First-principles data

Q: What does LAK give for CsCl-type PdAl (remark: not checked against measurements)?
A: The ballistic conductance per area (across the (001) plane) is 0.906 ×10¹⁵ S/m², the ballistic conductance per area (across the (110) plane) is 0.921 ×10¹⁵ S/m², the ballistic conductance per area (across the (111) plane) is 0.952 ×10¹⁵ S/m² and the ballistic conductance per area (mean over all planes) is 0.924 ×10¹⁵ S/m².

Task: estimate the RPBE result for Pt2CuIn (P4/mmm, #123) (remark: not checked against measurements).
Answer: squared Drude plasma energy (along a) 18.1 eV² and squared Drude plasma energy (along c) 33.0 eV²

Q: What does RPBE ΔSCF on r2SCAN+rVV10 geometries give for a surface Ni atom (bonded to 4 Si, and to Mg of the adsorbate; level with the adsorbate-free surface's top heavy atom) beside intact adsorbed MgCp2 on bare NiSi(010), in the setting Pnma, whose b is the shortest axis (coverage 0.89 per nm²) (remark: its lab check passed, but had no case like this; the thin slab distorts; the surface is metastable, as it has a lower form; partly dissociated, with a bond stretched by over 18%; its calibration, in a metal, may not carry over; at best metastable, as a reacted form is lower)?
A: The core-level Ni 2p3/2 binding energy (from the Fermi level, calibrated to one measured line) is 853.01 eV.

Task: estimate the LAK on r2SCAN geometries result for a Ga atom (bonded to 4 O at 1.80 to 1.88 Å) (the lower in coupling of 2 such) in amorphous In-Ga-Zn oxide (In:Ga:Zn = 2:2:1) (defect-free, quenched sample 6) (remark: such values missed their lab check; a learned potential made the glass).
Answer: quadrupole coupling C_Q of ⁷¹Ga 15.0 MHz

Task: estimate the HSE06 on r2SCAN geometries result for an O atom (neighbours Ga at 1.82 Å (which has 4 O), Ga at 1.88 Å (4 O), In at 2.15 Å (4 O); 2.87 Å from the defect) at an O vacancy (charge +1; the missing O was bonded to 1 In and 3 Ga; nearest metals In at 2.0 Å, Ga at 2.1 Å, Ga at 2.2 Å, Ga at 2.4 Å and Ga at 3.1 Å) in non-crystalline In-Ga oxide of metal composition In:Ga = 1:2 (remark: a learned potential made the glass; this form is never the stable one in HSE06).
Answer: net s spin on the atom (in its PAW sphere) 0.013 electrons and net p spin on the atom (in its PAW sphere) 0.059 electrons

Q: What does ωB97M-V//r2SCAN+rVV10 with a CCSD(T) cluster correction give for the etch step (*O)2Si(OH)2 + HCl(g) → (*O)SiCl(OH)2 + *OH (HCl breaking the Si-O back bond) on OH-covered SiO2 (0001) surface (α-quartz model) with 9.7 silanediol-type hydroxyls per nm², counted as OH (1.44 nm² cell) (remark: not checked against measurements)?
A: The adsorption energy before reaction (negative if bound) is -0.25 eV and the reaction energy (from the separated reactants to the product) is 1.06 eV.

Q: What does harmonic transition-state theory on rev-vdW-DF2 give for the reaction Ni(CH3CH(CH2)CH3)(tmeda)Cl* → Ni(CH3C(CH2)CH3)(tmeda)Cl* + H* on Al/Ni-terminated NiAl(110) (tmeda: tetramethylethylenediamine) (remark: this method missed its lab check on barriers)?
A: The log10 of the forward rate constant in s⁻¹ (200 °C) is 1.9, the log10 of the forward rate constant in s⁻¹ (300 °C) is 3.9, the log10 of the forward rate constant in s⁻¹ (400 °C) is 5.4 and the log10 of the backward rate constant in s⁻¹ (300 °C, per site at unit coverages) is 3.8.

Task: estimate the ωB97M-V/SMD//B3LYP-D4 result for the transition state in the aqueous cleavage of the Si-C bond of SiF3-CH3 (a cluster model of a low-k organosilicate) by acid hydrolysis with H3O⁺ (no further explicit waters, etchant at 1 mol/L, direct path with no adduct; at this point: Si-O forms, Si-C breaks and H transfer).
Answer: Si-C Wiberg bond order (bond to the leaving group) 0.49, intrinsic atomic orbital charge on the central Si 2.11 e, intrinsic atomic orbital charge on the leaving C -0.93 e and Si-O Wiberg bond order (forming bond) 0.21

Task: estimate the PW6B95-D3(BJ)//ωB97X-D3(BJ) result for the gas-phase ligand exchange TiCpCl3 + AlH3 → TiHCpCl2 + AlH2Cl (remark: not checked against measurements).
Answer: transition-state enthalpy at 298 K (relative to the separated reactants, singlet path, step 2 of 2) -79.4 kJ/mol

Q: What does LDA on r2SCAN+rVV10 geometries give for a short-circuited metal-insulator-metal stack (metal: Pt(111), insulator: wurtzite AlN(0001)) (10 cation planes thick, fcc Pt strained to fit the film, abrupt single-domain model) (remark: not checked against measurements; an electrode reconstructed)?
A: The out-of-plane electric field in the film (negative if it opposes the polarization) is 0.0 MV/cm.

Q: What does r2SCAN give for InAs (space group F-43m) doped with 6.6×10²⁰ cm⁻³ C occupying 3.7% of the As sublattice (periodic array of neutral dopants, at the undoped r2SCAN+rVV10 lattice, no spin-orbit coupling) (remark: the same calculation in HSE06 missed its lab check)?
A: The calculated change in the band gap on doping (between the host-like band edges) is -0.113 eV.

Q: What does RPBE//r2SCAN+rVV10 give for the reaction 1/2 Br2(g) → Br(surface) on silicon (100) surface, initially bare with p(2×2) buckled dimers, with 10.2 × 10¹⁴ Br atoms/cm² adsorbed (1.18 nm² cell) (remark: r2SCAN+rVV10 missed its lab check on metals; a rebuilt layer, which a real surface needn't reach)?
A: The mean reaction energy (from zero up to this coverage) is -1.36 eV and the mean reaction energy (from 8.5 per nm² up to this coverage) is -0.81 eV.

Q: What does HSE06 give for an O vacancy near the Al2O3/4H-SiC(0001) interface (0.5 Å into the amorphous Al2O3 from interface 2, the C face, (000-1), of 4H-SiC against Al2O3, at a site bonded to 1 Al + 1 C) (remark: one site in one model; one charge is only metastable; a lower structure may be missing; this method missed its lab check)?
A: The vertical level above valence band of 4H-SiC (charge +2 to +1) is 0.09 eV, the relaxation energy after the vertical transition (charge +2 to +1) is 0.43 eV and the mass-weighted displacement ΔQ between the charge states (+2/+1) is 1.2 amu^½ Å.

Task: estimate the rev-vdW-DF2 result for SiClN(CH3)2 adsorbed on the Si-terminated (10-11) surface of hexagonal MoSi2 (remark: this method missed its lab check).
Answer: formation energy (against CH4(g), NH3(g), SiH4(g), HCl(g) and H2(g)) -0.93 eV

Q: What does r2SCAN+rVV10//rev-vdW-DF2 give for solid Al2(C5H12N2)(Me)4 (molecular crystal, space group P2/c, 2 formula units per primitive cell) (remark: the same calculation in rev-vdW-DF2 missed its lab check on differences between like compounds; melting and decomposition are ignored)?
A: The log10 of the vapor pressure in Pa (25 °C) is -2.5, the log10 of the vapor pressure in Pa (50 °C) is -1.1, the log10 of the vapor pressure in Pa (100 °C) is 1.2, the log10 of the vapor pressure in Pa (150 °C) is 3.0 and the sublimation temperature at a vapor pressure of 1 Torr is 398 K.

Task: estimate the LAK on r2SCAN geometries result for an In atom (bonded to 6 O at 2.12 to 2.28 Å) in non-crystalline In-Ga oxide of metal composition In:Ga = 3:1 (defect-free, quenched sample 3) (remark: such values missed their lab check, which had only other elements; a learned potential made the glass).
Answer: quadrupole coupling C_Q of ¹¹⁵In 219 MHz

Task: estimate the r2SCAN with HSE06 band edges result for phosphorus replacing hafnium in o-HfO2 (Pca21, #29) (remark: the host's gap may be too narrow; this method missed its lab check).
Answer: transition level above valence band (+1/-1) 3.22 eV and transition level below conduction band (+1/-1) 2.87 eV

Q: What does ωB97M-V//ωB97X-D3(BJ) give for gaseous NiF2⁻ (anion of: nickel difluoride)?
A: The ground-state spin multiplicity is 2.

Task: estimate the rev-vdW-DF2 result for an ordered monolayer of the thiol C6HF5S (R-SH → RS* + H*, R = pentafluorophenyl, H* on a surface anion) on pristine α-Al2O3(0001) (2.04 molecules per nm², 2 per cell) (remark: this kind of calculation missed its lab check; such tilts were far too large; a surface atom has sunk, which raises the work function, and another form may be as low).
Answer: mean tilt of the tails from the surface normal 82.5 degrees

Task: estimate the r2SCAN with half a core hole result for an O atom (neighbours Ga at 2.00 Å (which has 5 O), Zn at 2.03 Å (5 O), Zn at 2.08 Å (4 O), In at 2.10 Å (4 O); 2.91 Å from the defect) at an O vacancy (charge +2; the missing O was bonded to 1 In, 1 Ga and 1 Zn; nearest metals In at 2.6 Å, Zn at 2.9 Å and Zn at 3.4 Å) in low-density a-InGaZnO4 (ρ = 5.24 g/cm³) (1 eV broadening, energy scale calibrated to ZnO's measured peak) (remark: not checked against measurements; a learned potential made the glass; includes a lasting rearrangement of the glass).
Answer: peak cross-section of the O K-edge absorption (1st of 2 peaks) 1.04 Mb and peak cross-section of the O K-edge absorption (2nd of 2 peaks) 0.84 Mb

Q: What does HSE06 give for oxygen replacing carbon paired with a silicon-site vacancy in 4H-SiC (P63mc, #186) (4H polytype, charge 0, spin 1, on the hexagonal site of C and the quasi-cubic site of Si, about Cs symmetry) (remark: such values missed their lab check; not corrected for spin contamination)?
A: The zero-field splitting D (spin-spin part only) is 1822 MHz and the size of the zero-field splitting E (spin-spin part only) is 296 MHz.

Task: estimate the PBE0-D3(BJ) result for gaseous InCl2(Me-amd) (Me-amd: N,N'-dimethylacetamidinato).
Answer: dipole moment 6.56 D, HOMO energy -6.76 eV, calculated HOMO-LUMO gap 5.57 eV, zero-point energy 350.5 kJ/mol, standard entropy at 298 K 494 J/(mol K) and harmonic wavenumber of the strongest infrared band 1595 cm-1

Task: estimate the PBE0-D3(BJ)//ωB97X-D3(BJ) result for the reaction C6F12O(g) → CF3CFC(O)CF(CF3)2(g) + F(g) (parent molecule: perfluoro(2-methyl-3-pentanone)) (remark: not checked against measurements).
Answer: bond dissociation energy at 0 K 4.30 eV

Q: What does r2SCAN give for F on O's site at the inversion domain boundary of the type IDB* on (10-10) in ZnO (P63mc) (charge +1)?
A: The Bader charge of F (on the site nearest the fault plane) is -0.81 e, the distance from F to its nearest atom (on the site nearest the fault plane) is 2.113 Å, the Bader charge of F (far from the fault) is -0.81 e and the distance from F to its nearest atom (far from the fault) is 2.159 Å.